Relaxed structures from a DFT study of CH3CHOH adsorbed on Ru(0001) precovered with 2.9 tmm per nm²

They can include metastable forms and reference structures, such as a clean host or a free molecule. Learned potentials proposed many of the starting structures, and made any amorphous part.

A slab (C14H23ORu64), relaxed in rev-vdW-DF2 with the first 32 atoms held:
102
Lattice="10.8425 0 0 -5.4212 9.3898 0 0 0 22.5" pbc="T T F"
Ru 0 1.565 6
Ru 2.711 1.565 6
Ru 5.421 1.565 6
Ru 8.132 1.565 6
Ru -1.355 3.912 6
Ru 1.355 3.912 6
Ru 4.066 3.912 6
Ru 6.777 3.912 6
Ru -2.711 6.26 6
Ru 0 6.26 6
Ru 2.711 6.26 6
Ru 5.421 6.26 6
Ru -4.066 8.607 6
Ru -1.355 8.607 6
Ru 1.355 8.607 6
Ru 4.066 8.607 6
Ru 1.355 0.783 8.138
Ru 4.066 0.783 8.138
Ru 6.777 0.783 8.138
Ru 9.487 0.783 8.138
Ru 0 3.13 8.138
Ru 2.711 3.13 8.138
Ru 5.421 3.13 8.138
Ru 8.132 3.13 8.138
Ru -1.355 5.477 8.138
Ru 1.355 5.477 8.138
Ru 4.066 5.477 8.138
Ru 6.777 5.477 8.138
Ru -2.711 7.825 8.138
Ru 0 7.825 8.138
Ru 2.711 7.825 8.138
Ru 5.421 7.825 8.138
Ru 0.011 1.568 10.259
Ru 2.707 1.568 10.254
Ru 5.432 1.56 10.277
Ru 8.123 1.562 10.263
Ru -1.337 3.915 10.282
Ru 1.361 3.911 10.262
Ru 4.058 3.92 10.298
Ru 6.781 3.902 10.26
Ru -2.709 6.251 10.255
Ru 0.005 6.252 10.26
Ru 2.708 6.251 10.261
Ru 5.409 6.253 10.259
Ru -4.055 8.598 10.266
Ru -1.349 8.604 10.252
Ru 1.368 8.613 10.275
Ru 4.063 8.605 10.265
Ru 1.317 0.733 12.336
Ru 4.046 0.758 12.281
Ru 9.458 0.797 12.287
Ru 5.433 3.125 12.319
Ru 8.141 3.122 12.292
Ru -1.359 5.448 12.35
Ru 6.752 5.493 12.304
Ru -0.015 7.85 12.31
Ru 5.43 7.813 12.284
Ru 6.748 0.85 12.42
Ru -0.015 3.116 12.366
Ru 2.703 3.082 12.374
Ru 1.358 5.513 12.375
Ru 4.067 5.503 12.382
Ru -2.671 7.792 12.399
Ru 2.741 7.874 12.357
C -3.735 6.829 14.211
C -1.523 8.069 14.321
H 6.701 5.802 14.408
C -2.29 6.838 14.401
C 1.003 0.635 14.468
C 6.372 1.479 14.469
C 1.183 2.061 14.48
C 2.54 2.601 14.499
O 5.602 2.761 14.462
C 0.017 2.903 14.514
C -1.635 5.547 14.487
C 4.089 5.706 14.543
C 1.579 5.869 14.494
C 2.886 6.497 14.497
H -0.439 7.938 14.524
C 2.944 7.936 14.515
H 4.67 2.576 14.695
H -4.361 7.577 14.708
H 0 0.304 14.768
H -1.89 8.972 14.817
H 5.711 0.725 14.935
H 3.227 1.808 14.855
H -0.875 2.389 14.877
H -2.293 4.749 14.852
H 4.943 6.246 14.95
H 0.815 6.55 14.877
H 2.064 8.429 14.937
H 3.887 8.365 14.874
H 1.787 0.057 14.959
H 8.051 2.691 15.019
H 0.136 3.883 14.961
H 3.999 4.716 14.991
H 1.55 4.914 15.019
H -0.682 5.554 15.007
H 2.657 3.509 15.1
H 8.276 0.968 15.397
C 7.543 1.783 15.379
H 7.206 1.98 16.415

A slab (C14H23ORu64), relaxed in rev-vdW-DF2 with the first 32 atoms held:
102
Lattice="10.8425 0 0 -5.4212 9.3898 0 0 0 22.5" pbc="T T F"
Ru 0 1.565 6
Ru 2.711 1.565 6
Ru 5.421 1.565 6
Ru 8.132 1.565 6
Ru -1.355 3.912 6
Ru 1.355 3.912 6
Ru 4.066 3.912 6
Ru 6.777 3.912 6
Ru -2.711 6.26 6
Ru 0 6.26 6
Ru 2.711 6.26 6
Ru 5.421 6.26 6
Ru -4.066 8.607 6
Ru -1.355 8.607 6
Ru 1.355 8.607 6
Ru 4.066 8.607 6
Ru 1.355 0.783 8.138
Ru 4.066 0.783 8.138
Ru 6.777 0.783 8.138
Ru 9.487 0.783 8.138
Ru 0 3.13 8.138
Ru 2.711 3.13 8.138
Ru 5.421 3.13 8.138
Ru 8.132 3.13 8.138
Ru -1.355 5.477 8.138
Ru 1.355 5.477 8.138
Ru 4.066 5.477 8.138
Ru 6.777 5.477 8.138
Ru -2.711 7.825 8.138
Ru 0 7.825 8.138
Ru 2.711 7.825 8.138
Ru 5.421 7.825 8.138
Ru 4.084 3.903 10.242
Ru 5.434 6.25 10.246
Ru 0 1.544 10.275
Ru 8.142 1.545 10.267
Ru 2.72 1.551 10.265
Ru 5.423 1.57 10.277
Ru -1.349 3.914 10.261
Ru 1.359 3.912 10.265
Ru 6.779 3.918 10.27
Ru -2.698 6.263 10.293
Ru -0.002 6.269 10.255
Ru 2.715 6.256 10.263
Ru -4.053 8.606 10.274
Ru -1.349 8.606 10.259
Ru 1.359 8.604 10.263
Ru 4.076 8.607 10.258
Ru 6.767 0.759 12.295
Ru 0.003 3.112 12.28
Ru 2.726 3.149 12.286
Ru 8.131 3.085 12.311
Ru 1.387 5.413 12.341
Ru 4.095 5.559 12.308
Ru 5.421 7.821 12.317
Ru 2.697 7.866 12.295
Ru 1.356 0.826 12.356
Ru 4.099 0.794 12.377
Ru 9.452 0.793 12.394
Ru 5.384 3.169 12.368
Ru -1.323 5.448 12.356
Ru 6.817 5.466 12.37
Ru -2.708 7.842 12.374
Ru 0.058 7.8 12.375
C 4.566 6.3 14.284
C 9.198 1.422 14.438
C 4.882 3.752 14.438
C 5.409 5.107 14.417
H 5.156 7.239 14.437
C 0.567 7.263 14.448
C 2.733 0.197 14.488
C 4.037 0.792 14.544
C 1.541 1.014 14.494
H 7.294 2.063 14.487
O 8.18 2.5 14.481
C 1.452 4.904 14.47
C -0.999 5.272 14.48
C 6.824 5.259 14.525
C 0.344 5.815 14.452
C -2.863 8.157 14.496
H -0.738 1.967 14.746
H 3.81 3.68 14.668
H 1.593 7.528 14.746
H 1.188 3.878 14.75
H -1.057 4.236 14.836
H 4.84 0.172 14.944
H 1.689 2.037 14.858
H 7.367 4.377 14.858
H 2.371 5.242 14.944
H 3.658 6.371 14.89
H -3.856 7.889 14.865
H 0.676 0.529 14.954
H 4.036 1.791 14.963
H -1.741 5.895 14.973
H 7.166 6.172 14.995
H -2.068 7.606 15.001
H 5.466 3.074 15.079
H -0.155 7.826 15.05
H 2.446 9.315 15.264
C 8.836 0.398 15.496
H 4.166 8.986 15.543
H 8.767 0.866 16.496

A slab (C14H23ORu64), relaxed in rev-vdW-DF2 with the first 32 atoms held:
102
Lattice="10.8425 0 0 -5.4212 9.3898 0 0 0 22.5" pbc="T T F"
Ru 0 1.565 6
Ru 2.711 1.565 6
Ru 5.421 1.565 6
Ru 8.132 1.565 6
Ru -1.355 3.912 6
Ru 1.355 3.912 6
Ru 4.066 3.912 6
Ru 6.777 3.912 6
Ru -2.711 6.26 6
Ru 0 6.26 6
Ru 2.711 6.26 6
Ru 5.421 6.26 6
Ru -4.066 8.607 6
Ru -1.355 8.607 6
Ru 1.355 8.607 6
Ru 4.066 8.607 6
Ru 1.355 0.783 8.138
Ru 4.066 0.783 8.138
Ru 6.777 0.783 8.138
Ru 9.487 0.783 8.138
Ru 0 3.13 8.138
Ru 2.711 3.13 8.138
Ru 5.421 3.13 8.138
Ru 8.132 3.13 8.138
Ru -1.355 5.477 8.138
Ru 1.355 5.477 8.138
Ru 4.066 5.477 8.138
Ru 6.777 5.477 8.138
Ru -2.711 7.825 8.138
Ru 0 7.825 8.138
Ru 2.711 7.825 8.138
Ru 5.421 7.825 8.138
Ru 0.005 1.561 10.265
Ru 2.707 1.562 10.274
Ru 5.408 1.552 10.274
Ru 8.149 1.56 10.297
Ru -1.351 3.902 10.257
Ru 1.357 3.897 10.257
Ru 4.056 3.901 10.257
Ru 6.786 3.906 10.256
Ru 0.015 6.248 10.28
Ru -2.702 6.261 10.25
Ru 2.713 6.255 10.263
Ru 5.437 6.254 10.265
Ru -4.06 8.613 10.252
Ru -1.359 8.62 10.281
Ru 1.357 8.6 10.255
Ru 4.075 8.612 10.261
Ru 6.762 0.774 12.312
Ru 5.399 3.157 12.302
Ru -1.375 5.489 12.304
Ru 1.402 5.51 12.346
Ru 4.079 5.472 12.277
Ru -2.724 7.814 12.3
Ru -0.017 7.813 12.305
Ru 2.709 7.828 12.286
Ru 5.394 7.788 12.334
Ru 1.369 0.742 12.381
Ru 4.13 0.772 12.406
Ru 9.481 0.775 12.374
Ru 2.727 3.141 12.376
Ru 8.131 3.107 12.356
Ru 0.003 3.175 12.371
Ru 6.82 5.455 12.397
H 6.316 0.603 14.239
C 5.762 4.564 14.205
C 5.188 0.379 14.262
C -2.862 5.788 14.339
H 5.351 3.537 14.376
C 7.204 4.563 14.412
C 1.178 0.339 14.508
C 9.489 0.581 14.526
C 7.857 3.269 14.495
C 2.705 3.436 14.52
C 0.208 3.639 14.477
C 1.52 4.263 14.481
C 1.618 5.696 14.505
C 5.105 7.728 14.468
O -0.178 8.291 14.487
C 5.258 9.159 14.491
H -1.791 5.653 14.579
H 5.127 5.302 14.705
H -1.108 8.022 14.652
H -0.554 4.329 14.846
H 2.578 6.101 14.842
H -3.248 6.702 14.801
H 4.109 7.382 14.776
H -3.479 9.008 14.837
H 8.594 0.05 14.879
H 7.209 2.475 14.883
H 3.571 3.955 14.932
H 0.765 6.246 14.91
H 9.586 1.567 14.969
H 2.573 2.455 14.972
H 0.166 2.691 15.019
H 8.814 3.279 15.009
H 5.897 7.168 14.967
H 1.266 1.276 15.061
C 4.733 0.991 15.579
H 4.834 2.083 15.576
H 3.676 0.757 15.778
H 5.339 0.59 16.41

A slab (C14H23ORu64), relaxed in rev-vdW-DF2 with the first 32 atoms held:
102
Lattice="10.8425 0 0 -5.4212 9.3898 0 0 0 22.5" pbc="T T F"
Ru 0 1.565 6
Ru 2.711 1.565 6
Ru 5.421 1.565 6
Ru 8.132 1.565 6
Ru -1.355 3.912 6
Ru 1.355 3.912 6
Ru 4.066 3.912 6
Ru 6.777 3.912 6
Ru -2.711 6.26 6
Ru 0 6.26 6
Ru 2.711 6.26 6
Ru 5.421 6.26 6
Ru -4.066 8.607 6
Ru -1.355 8.607 6
Ru 1.355 8.607 6
Ru 4.066 8.607 6
Ru 1.355 0.783 8.138
Ru 4.066 0.783 8.138
Ru 6.777 0.783 8.138
Ru 9.487 0.783 8.138
Ru 0 3.13 8.138
Ru 2.711 3.13 8.138
Ru 5.421 3.13 8.138
Ru 8.132 3.13 8.138
Ru -1.355 5.477 8.138
Ru 1.355 5.477 8.138
Ru 4.066 5.477 8.138
Ru 6.777 5.477 8.138
Ru -2.711 7.825 8.138
Ru 0 7.825 8.138
Ru 2.711 7.825 8.138
Ru 5.421 7.825 8.138
Ru -4.058 8.604 10.247
Ru 0.002 1.549 10.283
Ru 2.716 1.552 10.269
Ru 5.41 1.569 10.278
Ru 8.144 1.553 10.256
Ru -1.35 3.902 10.26
Ru 1.363 3.927 10.271
Ru 4.08 3.907 10.279
Ru 6.771 3.912 10.256
Ru 2.702 6.249 10.256
Ru -2.715 6.257 10.268
Ru 0.009 6.255 10.261
Ru 5.437 6.257 10.269
Ru -1.362 8.605 10.267
Ru 1.351 8.6 10.255
Ru 4.081 8.607 10.254
Ru 6.763 0.786 12.281
Ru 0.023 3.129 12.308
Ru 2.727 3.128 12.314
Ru 8.186 3.139 12.339
Ru -1.34 5.484 12.287
Ru 4.089 5.484 12.317
Ru 0.007 7.811 12.298
Ru 2.631 7.797 12.335
Ru 5.375 7.779 12.341
Ru 9.435 0.736 12.355
Ru 1.328 0.754 12.364
Ru 4.082 0.772 12.36
Ru 5.459 3.101 12.374
Ru 1.321 5.395 12.409
Ru 6.784 5.462 12.38
Ru -2.714 7.799 12.358
H 0.373 3.356 14.181
C 1.072 4.277 14.253
C 4.474 7.318 14.286
C 8.946 0.292 14.43
C 3.334 8.233 14.415
C 1.472 0.663 14.516
C 3.98 0.741 14.512
C 5.955 2.904 14.489
C 8.449 3.404 14.471
O 2.366 3.57 14.498
C 7.073 3.819 14.481
C 6.817 5.232 14.526
H 4.16 6.262 14.492
C 2.011 7.71 14.474
C -2.636 7.949 14.504
C -2.666 9.386 14.49
H 3.042 4.278 14.586
H -1.71 4.219 14.727
H 8.029 0.785 14.78
H 6.206 1.877 14.781
H 1.888 6.68 14.784
H 1.211 8.381 14.806
H 0.675 0.034 14.914
H 4.837 0.201 14.932
H 3.876 1.754 14.896
H -3.533 7.513 14.937
H -1.71 7.499 14.892
H 5.35 7.534 14.917
H 9.811 0.663 14.992
H 1.483 1.66 14.959
H 8.712 2.473 14.964
H 5.859 5.496 14.978
H -3.192 5.779 14.961
H 5.088 3.274 15.051
H -0.205 5.593 15.445
C 0.622 4.884 15.587
H 1.448 5.428 16.068
H 0.302 4.099 16.293
